Computed values

According to PET-OMAD-S (machine-learned potential), monoclinic C3GaNSi3 in Pm, monoclinic has a bulk modulus of 206 GPa.
At the PBEsol+U level, cubic beryllium nickel oxide Be6NiO8 in Fm-3m, cubic shows a bulk modulus of 221 GPa.
According to PET-MAD-S 1.6 (machine-learned potential), monoclinic titanium niobium germanide Ti2NbGe in P21/m, monoclinic has a bulk modulus of 135 GPa.
According to PET-OMat-S (machine-learned potential), monoclinic Nb-Mn-Ru-Ir compound Nb4MnRuIr6 in C2/m, monoclinic has a bulk modulus of 246 GPa.
At the GGA-PBEsol level, cubic beryllium mercury telluride BeHg3Te4 in P-43m, cubic shows a bulk modulus of 46 GPa.
According to rVV10, monoclinic hafnium sulfide HfS2 in C2/m, monoclinic has a bulk modulus of 39 GPa. In the lab, HfS2 (P-3m1) shows a bulk modulus of 31.9 GPa.
At the BEEF-vdW level, hexagonal yttrium iridium aluminum boride YIr3AlB in P63/mmc, hexagonal shows a bulk modulus of 194 GPa.
According to HSE12s, Pd3Te4 in Fd-3m has a bulk modulus of 82 GPa.